Calculated properties

| crystal | space group | case | theory | remark | result |
|---|---|---|---|---|---|
| Ti₂MoGe₆ | C222, No. 21 | Nb_Ti center, sublattice concentration 1/8 | hybrid DFT (HSE06) | doubtful: it includes the strain energy of another functional's geometry | substitutional energy 0.14 eV |
| face-centered cubic Pd | - | Ta_Pd center, 3.7% Ta doping | SCAN+rVV10 | - | density of states within about 0.4 eV of the Fermi energy 1.359 states/eV per atom |
| Cu₂SiS₃ | - | (010) film, ~11 Å thick, indexed on the ordered crystal's axes, outermost S replaced by O | HSEsol | - | EA 3.95 eV |
| FePd₃Ni₂ | P2/m, No. 10 | - | DFT (r2SCAN) | - | bulk modulus 189 GPa |
| Sc₂ZnAl₃ | P6₃/mmc, No. 194 | (101̄0)-oriented surface, thickness t = 4.6 Å | SG4 | - | work function φ 3.60 eV |
| Pt₃Te₈ | R3̄, No. 148 | - | MACE-MPA-0 (machine-learned potential) | without LO-TO splitting | top zone-centre optical mode 139 cm-1 |
| Sr₂Ag₂TeSBr₂ | Imma, No. 74 | - | BEEF-vdW | - | directional harmonic mean hole mass ⟨1/m_h*⟩⁻¹ 0.665 m₀ |
| SnGe₂ | Cmcm, No. 63 | (110)-oriented surface, d_slab = 8.2 Å, hydrogen termination | hybrid DFT (HSE06) | - | ionisation energy 4.93 eV |
| In₅Ga₂Sb₇ | I4̄m2, No. 119 | Si_Sb center (site 3 of 4), sublattice concentration 1/14 | SevenNet-l3i5 (machine-learned potential) | - | substitutional energy 0.68 eV |
| Ir₈Cu | I4/mmm, No. 139 | (110)-oriented surface, thickness t = 11.4 Å | OFR2 | doubtful: it includes the strain energy of another functional's geometry | E_surf 3.07 J m⁻² |
| AlBP₂ | Pmn2₁, No. 31 | Ga_Al center, sublattice concentration 1/8 | hybrid DFT (HSE06) | - | substitutional energy 0.36 eV |
| Ta₂NbCo₉ | R3̄m, No. 166 | (0001)-oriented surface, thickness t = 12.3 Å | HSEsol | - | net spin moment 0.67 μB/atom |